Simulation summary

Ru2GaAl (P4/mmm)
functional: vdW-DF-cx
frequency of the lowest Γ-point optical mode (negative values denote imaginary frequencies): 145.5 cm^-1

HfZrO4 (P-4m2), under 10 GPa
functional: r²SCAN
frequency of the lowest Γ-point optical mode (negative values denote imaginary frequencies): 129.2 cm^-1
phonon thermal conductivity along the c-axis at 300 K: 5.864 W m-1 K-1

MgHg2S3 (P3m1)
functional: PBEsol
frequency of the lowest Γ-point optical mode (negative values denote imaginary frequencies): 19.12 cm^-1

YZrF6 (Fm-3m)
functional: vdW-DF-cx
frequency of the lowest Γ-point optical mode (negative values denote imaginary frequencies): -27.01 cm^-1

SrPdAg4 (P-6m2)
functional: PET-OMAD-S (machine-learned potential)
frequency of the lowest Γ-point optical mode (negative values denote imaginary frequencies): 54.69 cm^-1

LaBr2 (R3m)
functional: rVV10
frequency of the lowest Γ-point optical mode (negative values denote imaginary frequencies): 90.94 cm^-1

Rb2Ga2SiGe (P-6m2), (0001) plane strained biaxially by +3%, remaining dimensions unchanged
functional: LDA
frequency of the lowest Γ-point optical mode (negative values denote imaginary frequencies): 42.45 cm^-1

In2AlBAs4 (Amm2), (001) plane strained biaxially by +2.25%, remaining dimensions unchanged
functional: MACE-MPA-0+D3(BJ) (machine-learned potential)
frequency of the lowest Γ-point optical mode (negative values denote imaginary frequencies): 53.74 cm^-1

TaNb2Mo3Al2 (C2)
functional: SevenNet-l3i5 (machine-learned potential)
frequency of the lowest Γ-point optical mode (negative values denote imaginary frequencies): 104.1 cm^-1

MgBe2F6 (P-31m)
functional: PBEsol
frequency of the lowest Γ-point optical mode (negative values denote imaginary frequencies): 184.4 cm^-1
mean clamped-ion dielectric constant: 2.216
static refractive index n(0) averaged over directions: 1.489
birefringence Δn (ne − no): -0.018

Sr2HgO2Cl2 (C2/m), (001) plane strained biaxially by +1%, remaining dimensions unchanged
functional: PBEsol
frequency of the lowest Γ-point optical mode (negative values denote imaginary frequencies): 37.49 cm^-1
mean clamped-ion dielectric constant: 3.570
static refractive index n(0) averaged over directions: 1.889

SrNiSO6 (P312)
functional: HISS+SOC
frequency of the lowest Γ-point optical mode (negative values denote imaginary frequencies): 134.8 cm^-1